the K–Lu pair (neutral atoms, isolated) (lowest-energy state found, with respect to the isolated atoms) was studied in scalar-relativistic PBE0 (remark: not checked against measurements), where its interatomic potential at 2.2 Å equals 2.501 eV, its interatomic potential at 2.4 Å equals 1.387 eV, its interatomic potential at 2.6 Å equals 0.732 eV, its interatomic potential at 2.8 Å equals 0.345 eV, its interatomic potential at 3 Å equals 0.139 eV and its interatomic potential at 3.25 Å equals -0.061 eV.
the H–Pd pair (neutral atoms, isolated) (lowest-energy state found, with respect to the isolated atoms) was studied in scalar-relativistic r²SCAN (remark: not checked against measurements), where its interatomic potential at 0.6 Å equals 55.52 eV, its interatomic potential at 0.7 Å equals 29.90 eV, its interatomic potential at 0.8 Å equals 15.90 eV, its interatomic potential at 0.9 Å equals 7.882 eV, its interatomic potential at 1 Å equals 3.157 eV and its interatomic potential at 1.1 Å equals 0.361 eV.
the Fe–Pd pair (neutral atoms, isolated) (lowest-energy state found, with respect to the isolated atoms) was studied in scalar-relativistic CCSD(T) (remark: not checked against measurements; less sure, as one determinant describes the pair poorly), where its interatomic potential at 1.2 Å equals 45.22 eV, its interatomic potential at 1.5 Å equals 10.33 eV and its interatomic potential at 1.6 Å equals 5.473 eV.
an isolated pair of neutral Ne and Sc atoms (lowest electronic state found, relative to the separate atoms) was studied in scalar-relativistic LDA (remark: not checked against measurements), where its interatomic potential at 0.125 Å equals 10483.0 eV, its interatomic potential at 0.15 Å equals 7657.7 eV, its interatomic potential at 0.2 Å equals 4421.1 eV, its interatomic potential at 0.25 Å equals 2759.6 eV, its interatomic potential at 0.3 Å equals 1843.2 eV and its interatomic potential at 0.35 Å equals 1304.7 eV.
Within scalar-relativistic r²SCAN, the Ne–Ni pair (neutral atoms, isolated) (lowest-energy state found, with respect to the isolated atoms) (remark: not checked against measurements) is found to have an interatomic potential at 0.15 Å of 9541.6 eV, an interatomic potential at 0.2 Å of 5417.4 eV, an interatomic potential at 0.25 Å of 3403.1 eV, an interatomic potential at 0.3 Å of 2300.0 eV, an interatomic potential at 0.35 Å of 1553.5 eV and an interatomic potential at 0.4 Å of 1062.8 eV.
Within scalar-relativistic r²SCAN, an isolated pair of neutral Ti and Rb atoms (lowest electronic state found, relative to the separate atoms) (remark: not checked against measurements) is found to have an interatomic potential at 0.6 Å of 812.2 eV, an interatomic potential at 0.7 Å of 501.5 eV, an interatomic potential at 0.8 Å of 317.2 eV and an interatomic potential at 0.9 Å of 202.0 eV.
an isolated pair of neutral He and Ag atoms (lowest electronic state found, relative to the separate atoms) was studied in scalar-relativistic r²SCAN (remark: not checked against measurements), where its interatomic potential at 1.3 Å equals 4.671 eV, its interatomic potential at 1.4 Å equals 3.102 eV, its interatomic potential at 1.5 Å equals 2.110 eV, its interatomic potential at 1.6 Å equals 1.471 eV, its interatomic potential at 1.8 Å equals 0.766 eV and its interatomic potential at 2 Å equals 0.430 eV.
the Cl–Te pair (neutral atoms, isolated) (lowest-energy state found, with respect to the isolated atoms) was studied in scalar-relativistic CCSD(T) (remark: not checked against measurements), where its interatomic potential at 0.9 Å equals 231.2 eV, its interatomic potential at 1 Å equals 155.5 eV, its interatomic potential at 1.1 Å equals 106.0 eV, its interatomic potential at 1.2 Å equals 71.68 eV, its interatomic potential at 1.3 Å equals 47.47 eV and its interatomic potential at 1.4 Å equals 30.51 eV.
Within scalar-relativistic PBE0, the Li–Os pair (neutral atoms, isolated) (lowest-energy state found, with respect to the isolated atoms) (remark: not checked against measurements; lacks spin-orbit coupling, which matters here) is found to have an interatomic potential at 1.3 Å of 6.904 eV, an interatomic potential at 1.4 Å of 4.219 eV, an interatomic potential at 1.5 Å of 2.422 eV, an interatomic potential at 1.6 Å of 1.146 eV, an interatomic potential at 1.8 Å of -0.501 eV and an interatomic potential at 2 Å of -1.347 eV.
Within scalar-relativistic MP2, the Al–Mn pair (neutral atoms, isolated) (lowest-energy state found, with respect to the isolated atoms) (remark: not checked against measurements; less sure, as one determinant describes the pair poorly) is found to have an interatomic potential at 0.8 Å of 157.9 eV and an interatomic potential at 1.1 Å of 38.51 eV.
Within scalar-relativistic MP2, the Cr–Nb pair (neutral atoms, isolated) (lowest-energy state found, with respect to the isolated atoms) (remark: not checked against measurements) is found to have an interatomic potential at 0.35 Å of 4469.3 eV, an interatomic potential at 0.4 Å of 3100.9 eV, an interatomic potential at 0.45 Å of 2226.2 eV, an interatomic potential at 0.5 Å of 1631.8 eV, an interatomic potential at 0.6 Å of 920.7 eV and an interatomic potential at 0.7 Å of 523.8 eV.
Within scalar-relativistic MP2, an isolated pair of neutral Ge and Zr atoms (lowest electronic state found, relative to the separate atoms) (remark: not checked against measurements) is found to have an interatomic potential at 0.4 Å of 3823.8 eV, an interatomic potential at 0.45 Å of 2732.1 eV, an interatomic potential at 0.5 Å of 2020.2 eV, an interatomic potential at 0.6 Å of 1092.9 eV, an interatomic potential at 0.7 Å of 609.1 eV and an interatomic potential at 0.8 Å of 364.2 eV.
the Xe–La pair (neutral atoms, isolated) (lowest-energy state found, with respect to the isolated atoms) was studied in scalar-relativistic ωB97M-V (remark: not checked against measurements), where its interatomic potential at 3.75 Å equals 0.012 eV.
Within scalar-relativistic LDA, the Ca–V pair (neutral atoms, isolated) (lowest-energy state found, with respect to the isolated atoms) (remark: not checked against measurements) is found to have an interatomic potential at 0.2 Å of 8799.7 eV, an interatomic potential at 0.25 Å of 5530.2 eV, an interatomic potential at 0.3 Å of 3622.3 eV, an interatomic potential at 0.35 Å of 2449.7 eV, an interatomic potential at 0.4 Å of 1704.4 eV and an interatomic potential at 0.45 Å of 1225.3 eV.
the Zn–Os pair (neutral atoms, isolated) (lowest-energy state found, with respect to the isolated atoms) was studied in scalar-relativistic ωB97M-V (remark: not checked against measurements; lacks spin-orbit coupling, which matters here), where its interatomic potential at 1 Å equals 164.9 eV, its interatomic potential at 1.1 Å equals 103.2 eV, its interatomic potential at 1.2 Å equals 65.47 eV, its interatomic potential at 1.3 Å equals 42.22 eV, its interatomic potential at 1.4 Å equals 27.70 eV and its interatomic potential at 1.5 Å equals 18.05 eV.
Within scalar-relativistic MP2, the B–Mo pair (neutral atoms, isolated) (lowest-energy state found, with respect to the isolated atoms) (remark: not checked against measurements) is found to have an interatomic potential at 0.125 Å of 9730.6 eV, an interatomic potential at 0.15 Å of 7028.6 eV, an interatomic potential at 0.2 Å of 4113.9 eV, an interatomic potential at 0.25 Å of 2670.7 eV, an interatomic potential at 0.3 Å of 1795.2 eV and an interatomic potential at 0.35 Å of 1229.9 eV.
an isolated pair of neutral Li and Re atoms (lowest electronic state found, relative to the separate atoms) was studied in scalar-relativistic CCSD(T) (remark: not checked against measurements; lacks spin-orbit coupling, which matters here), where its interatomic potential at 0.7 Å equals 122.6 eV, its interatomic potential at 0.8 Å equals 74.97 eV, its interatomic potential at 0.9 Å equals 46.41 eV, its interatomic potential at 1 Å equals 29.02 eV, its interatomic potential at 1.1 Å equals 18.50 eV and its interatomic potential at 1.2 Å equals 12.19 eV.
Within scalar-relativistic LDA, the He–Mg pair (neutral atoms, isolated) (lowest-energy state found, with respect to the isolated atoms) (remark: not checked against measurements) is found to have an interatomic potential at 0.25 Å of 394.8 eV, an interatomic potential at 0.3 Å of 272.3 eV, an interatomic potential at 0.35 Å of 199.1 eV, an interatomic potential at 0.4 Å of 152.6 eV, an interatomic potential at 0.45 Å of 120.7 eV and an interatomic potential at 0.5 Å of 96.79 eV.
Within scalar-relativistic Hartree-Fock, an isolated pair of neutral V and La atoms (lowest electronic state found, relative to the separate atoms) (remark: not checked against measurements) is found to have an interatomic potential at 0.3 Å of 8119.9 eV, an interatomic potential at 0.35 Å of 5489.7 eV, an interatomic potential at 0.4 Å of 3874.4 eV, an interatomic potential at 0.45 Å of 2792.0 eV, an interatomic potential at 0.5 Å of 2008.8 eV and an interatomic potential at 0.6 Å of 1084.8 eV.
Within scalar-relativistic Hartree-Fock, the Cl–W pair (neutral atoms, isolated) (lowest-energy state found, with respect to the isolated atoms) (remark: not checked against measurements; lacks spin-orbit coupling, which matters here) is found to have an interatomic potential at 1 Å of 138.5 eV, an interatomic potential at 1.1 Å of 90.75 eV, an interatomic potential at 1.2 Å of 59.41 eV, an interatomic potential at 1.3 Å of 38.68 eV, an interatomic potential at 1.4 Å of 24.95 eV and an interatomic potential at 1.5 Å of 15.75 eV.
the P–Lu pair (neutral atoms, isolated) (lowest-energy state found, with respect to the isolated atoms) was studied in scalar-relativistic MP2 (remark: not checked against measurements; less sure, as one determinant describes the pair poorly), where its interatomic potential at 1.4 Å equals 19.35 eV.
an isolated pair of neutral Xe and Ta atoms (lowest electronic state found, relative to the separate atoms) was studied in scalar-relativistic r²SCAN (remark: not checked against measurements; lacks spin-orbit coupling, which matters here), where its interatomic potential at 2 Å equals 6.737 eV, its interatomic potential at 2.2 Å equals 2.957 eV, its interatomic potential at 2.4 Å equals 1.237 eV, its interatomic potential at 2.6 Å equals 0.503 eV, its interatomic potential at 2.8 Å equals 0.226 eV and its interatomic potential at 3 Å equals 0.125 eV.
the Be–Ge pair (neutral atoms, isolated) (lowest-energy state found, with respect to the isolated atoms) was studied in scalar-relativistic CCSD(T) (remark: not checked against measurements), where its interatomic potential at 0.8 Å equals 62.21 eV, its interatomic potential at 0.9 Å equals 40.77 eV, its interatomic potential at 1 Å equals 27.66 eV, its interatomic potential at 1.1 Å equals 19.14 eV, its interatomic potential at 1.2 Å equals 13.39 eV and its interatomic potential at 1.3 Å equals 9.067 eV.
Within scalar-relativistic PBE0, the Mn–Ag pair (neutral atoms, isolated) (lowest-energy state found, with respect to the isolated atoms) (remark: not checked against measurements) is found to have an interatomic potential at 1.2 Å of 55.26 eV, an interatomic potential at 1.3 Å of 36.53 eV, an interatomic potential at 1.4 Å of 24.21 eV, an interatomic potential at 1.5 Å of 15.94 eV, an interatomic potential at 1.6 Å of 10.07 eV and an interatomic potential at 1.8 Å of 3.654 eV.
the O–Ar pair (neutral atoms, isolated) (lowest-energy state found, with respect to the isolated atoms) was studied in scalar-relativistic LDA (remark: not checked against measurements), where its interatomic potential at 0.35 Å equals 951.0 eV, its interatomic potential at 0.4 Å equals 687.3 eV, its interatomic potential at 0.45 Å equals 515.1 eV, its interatomic potential at 0.5 Å equals 395.4 eV, its interatomic potential at 0.6 Å equals 230.7 eV and its interatomic potential at 0.7 Å equals 128.9 eV.
Within scalar-relativistic ωB97M-V, the Br–Bi pair (neutral atoms, isolated) (lowest-energy state found, with respect to the isolated atoms) (remark: not checked against measurements) is found to have an interatomic potential at 0.35 Å of 9938.9 eV, an interatomic potential at 0.4 Å of 6873.6 eV, an interatomic potential at 0.45 Å of 4845.5 eV, an interatomic potential at 0.5 Å of 3459.1 eV, an interatomic potential at 0.6 Å of 1880.9 eV and an interatomic potential at 0.7 Å of 1104.0 eV.
Within scalar-relativistic MP2, the Cl–Hf pair (neutral atoms, isolated) (lowest-energy state found, with respect to the isolated atoms) (remark: not checked against measurements) is found to have an interatomic potential at 0.9 Å of 202.5 eV.
Within scalar-relativistic r²SCAN, an isolated pair of neutral K and Ru atoms (lowest electronic state found, relative to the separate atoms) (remark: not checked against measurements) is found to have an interatomic potential at 0.25 Å of 8844.6 eV, an interatomic potential at 0.3 Å of 5878.6 eV, an interatomic potential at 0.35 Å of 4044.1 eV, an interatomic potential at 0.4 Å of 2804.8 eV, an interatomic potential at 0.45 Å of 2012.4 eV and an interatomic potential at 0.5 Å of 1484.3 eV.
Within scalar-relativistic LDA, an isolated pair of neutral Be and Na atoms (lowest electronic state found, relative to the separate atoms) (remark: not checked against measurements) is found to have an interatomic potential at 0.25 Å of 706.0 eV, an interatomic potential at 0.3 Å of 495.4 eV, an interatomic potential at 0.35 Å of 369.0 eV, an interatomic potential at 0.4 Å of 277.7 eV, an interatomic potential at 0.45 Å of 208.7 eV and an interatomic potential at 0.5 Å of 157.0 eV.
Within scalar-relativistic r²SCAN, an isolated pair of neutral Ar and Ga atoms (lowest electronic state found, relative to the separate atoms) (remark: not checked against measurements) is found to have an interatomic potential at 0.2 Å of 10438.7 eV, an interatomic potential at 0.25 Å of 6421.8 eV, an interatomic potential at 0.3 Å of 4138.4 eV, an interatomic potential at 0.35 Å of 2803.5 eV, an interatomic potential at 0.4 Å of 1989.2 eV and an interatomic potential at 0.45 Å of 1462.9 eV.
the Rb–Pt pair (neutral atoms, isolated) (lowest-energy state found, with respect to the isolated atoms) was studied in scalar-relativistic r²SCAN (remark: not checked against measurements; lacks spin-orbit coupling, which matters here), where its interatomic potential at 1.8 Å equals 3.398 eV, its interatomic potential at 2 Å equals -0.285 eV and its interatomic potential at 2.2 Å equals -1.616 eV.
Within scalar-relativistic CCSD(T), the He–Fe pair (neutral atoms, isolated) (lowest-energy state found, with respect to the isolated atoms) (remark: not checked against measurements) is found to have an interatomic potential at 0.05 Å of 10377.1 eV, an interatomic potential at 0.07 Å of 6554.9 eV, an interatomic potential at 0.1 Å of 3871.7 eV, an interatomic potential at 0.125 Å of 2727.3 eV, an interatomic potential at 0.15 Å of 2018.3 eV and an interatomic potential at 0.2 Å of 1199.9 eV.